DFT results

crystal & system & method & remark & ¹⁷O quadrupole coupling constant (C_Q) [MHz] & quadrupolar asymmetry \\
\hline
amorphous InGaZnO$_{4}$ with a low mass density of 5.53 g cm⁻³ & O atom (bonded to 2 In and 2 Zn; 3.44 Å from the defect) at an O vacancy (charge +2; the missing O was bonded to 3 In and 1 Zn; nearest metals In at 2.2 Å, In at 2.4 Å, In at 2.8 Å, In at 3.3 Å and Zn at 3.5 Å) & r2SCAN & such values missed their lab check; a learned potential made the glass; includes a lasting rearrangement of the glass; the sign means little, as η is near 1 & -1.15 & 0.93 \\